Computed values

crystal  system  theory  remark  0 K thermochemical limit for the reaction [eV]
gas-phase ion-pair formation e⁻ + ZnMe(NMe2) → ZnMe⁻ + NMe2⁺ (rearranged) + e⁻  -  B2GP-PLYP-D3(BJ)//ωB97X-D3(BJ)  not checked against measurements  7.94
gas-phase dissociative electron attachment e⁻ + Co(MeCp)(chd) → Co(MeCp)⁻ + chd  chd: 1,3-cyclohexadiene  ωB97M-V//ωB97X-D3(BJ)  not checked against measurements  1.70
the gas-phase dissociative ionization e⁻ + ZrCl3(NSi2H6) → ZrCl2(NSi2H6)⁺ (rearranged) + Cl + 2 e⁻  -  CCSD(T)//ωB97X-D3(BJ)  not checked against measurements  11.42
the gas-phase dissociative ionization e⁻ + HfCl3(NSi2H6) → HfCl3 + NSi2H6⁺ (rearranged) + 2 e⁻  -  CCSD(T)//ωB97X-D3(BJ)  not checked against measurements  10.84
gas-phase dissociative ionization e⁻ + PCl2(NHtBu) → PCl2⁺ + NHtBu + 2 e⁻  -  CCSD(T)//ωB97X-D3(BJ)  not checked against measurements  11.92
gas-phase ion-pair formation e⁻ + SbMe2(NEtMe) → SbMe2⁻ + NEtMe⁺ (rearranged) + e⁻  -  PBE0-D3(BJ)//ωB97X-D3(BJ)  not checked against measurements  6.59
PdF(acac) + e⁻ → PdF + acac⁻ (gas-phase DEA)  acac: acetylacetonato  PBE0-D3(BJ)//ωB97X-D3(BJ)  not checked against measurements  0.09
gas-phase dissociative ionization e⁻ + Cu(acac)(C2Me2) → Cu(C2Me2)⁺ + acac + 2 e⁻  C2Me2: 2-butyne, acac: acetylacetonato  ωB97M-V//ωB97X-D3(BJ)  not checked against measurements  10.13
the gas-phase dissociative ionization e⁻ + YEt2(NH2) → YEt(NH2) + C2H5⁺ + 2 e⁻  -  r2SCAN-D4//ωB97X-D3(BJ)  not checked against measurements  10.83
gas-phase dissociative ionization e⁻ + NbF4(OtBu) → NbF4 + OtBu⁺ (rearranged) + 2 e⁻  -  B2GP-PLYP-D3(BJ)//ωB97X-D3(BJ)  not checked against measurements  10.12
gas-phase ion-pair formation e⁻ + MnCp(CO)(SMe2) → MnCp(CO)⁻ + Me2S⁺ + e⁻  -  r2SCAN-D4//ωB97X-D3(BJ)  not checked against measurements  8.59
gas-phase dissociative electron attachment e⁻ + InMe3(SMe2) → InMe2(SMe2)⁻ (as loosely held pieces) + CH3  -  CCSD(T)//ωB97X-D3(BJ)  not checked against measurements  1.70
the gas-phase dissociative electron attachment e⁻ + AlMe2(NC4H8) → AlMe2⁻ + NC4H8  ligand: pyrrolidino  PBE0-D3(BJ)//ωB97X-D3(BJ)  not checked against measurements  3.02
gas-phase dissociative ionization e⁻ + Pd(MeCp)(allyl) → Pd(allyl)⁺ + MeCp + 2 e⁻  -  ωB97M-V//ωB97X-D3(BJ)  not checked against measurements  9.31
gas-phase dissociative ionization e⁻ + MgCpCl → MgCl + Cp⁺ + 2 e⁻  -  CCSD(T)//ωB97X-D3(BJ)  not checked against measurements  12.06
gas-phase dissociative electron attachment e⁻ + Cu(hfac)2 → Cu(hfac)⁻ + hfac  hfac: hexafluoroacetylacetonato  PBE0-D3(BJ)//ωB97X-D3(BJ)  not checked against measurements  1.77
gas-phase dissociative ionization e⁻ + Cr(C2Me2)(CO)4 → Cr(CO)4 + MeC≡CMe⁺ + 2 e⁻  C2Me2: 2-butyne  ωB97M-V//ωB97X-D3(BJ)  not checked against measurements  11.15
gas-phase dissociative ionization e⁻ + Cu(acac)(py) → Cu(acac) + pyridine⁺ + 2 e⁻  acac: acetylacetonato, py: pyridine  ωB97M-V//ωB97X-D3(BJ)  not checked against measurements  10.42
the gas-phase dissociative electron attachment e⁻ + Y(OAc)3 → Y(OAc)2⁻ + OAc  -  ωB97M-V//ωB97X-D3(BJ)  not checked against measurements  5.84
gas-phase dissociative ionization e⁻ + MgCp(NHtBu) → MgCp + NHtBu⁺ (rearranged) + 2 e⁻  -  PBE0-D3(BJ)//ωB97X-D3(BJ)  not checked against measurements  8.05
gas-phase dissociative electron attachment e⁻ + InMe(NMe3) → In(NMe3)⁻ (as loosely held pieces) + CH3  -  CCSD(T)//ωB97X-D3(BJ)  not checked against measurements  2.27
dissociative electron ionisation of isolated NbF5(PH3) (products: NbF5, PH3⁺, 2 e⁻)  -  CCSD(T)//ωB97X-D3(BJ)  not checked against measurements  10.33
gas-phase dissociative electron attachment e⁻ + Nb(O)H(OiPr)2 → NbO(OiPr)2⁻ + H  -  ωB97M-V//ωB97X-D3(BJ)  not checked against measurements  2.24
the gas-phase ion-pair formation e⁻ + SbMe2(NEtMe) → SbMe(NEtMe)⁺ + CH3⁻ + e⁻  -  B2GP-PLYP-D3(BJ)//ωB97X-D3(BJ)  not checked against measurements  8.63
gas-phase ion-pair formation e⁻ + GaCl2(NEtMe) → GaCl2⁻ + NEtMe⁺ (rearranged) + e⁻  -  CCSD(T)//ωB97X-D3(BJ)  not checked against measurements  5.44
gas-phase e⁻ + YCl3(tetrahydrofuran) → YCl2(tetrahydrofuran)⁺ + Cl + 2 e⁻  thf: tetrahydrofuran  B2GP-PLYP-D3(BJ)//ωB97X-D3(BJ)  not checked against measurements  10.93
gas-phase dissociative electron attachment e⁻ + Al(MeCp)Me2 → Al(MeCp)Me + CH3⁻  -  CCSD(T)//ωB97X-D3(BJ)  not checked against measurements  3.24
gas-phase dissociative electron attachment e⁻ + MnCp(CO)(PH3) → Mn(CO)(PH3)⁻ + Cp  -  PBE0-D3(BJ)//ωB97X-D3(BJ)  not checked against measurements; a ground state's spin is unsure  2.90
gas-phase dissociative electron attachment e⁻ + Ta(NtBu)(NH2) → Ta(NtBu)⁻ + NH2  -  CCSD(T)//ωB97X-D3(BJ)  not checked against measurements; spin-contaminated  3.60
the gas-phase dissociative ionization e⁻ + GeCl3(OSiH3) → GeCl2(OSiH3)⁺ + Cl + 2 e⁻  -  CCSD(T)//ωB97X-D3(BJ)  not checked against measurements  11.97
gas-phase dissociative electron attachment e⁻ + Fe(CO)3(py) → Fe(CO)2(py)⁻ + CO  py: pyridine  PBE0-D3(BJ)//ωB97X-D3(BJ)  not checked against measurements; a ground state's spin is unsure  0.45
gas-phase ion-pair formation e⁻ + Pd(OH)(hfac) → Pd(hfac)⁺ + OH⁻ + e⁻  hfac: hexafluoroacetylacetonato  ωB97M-V//ωB97X-D3(BJ)  not checked against measurements  9.43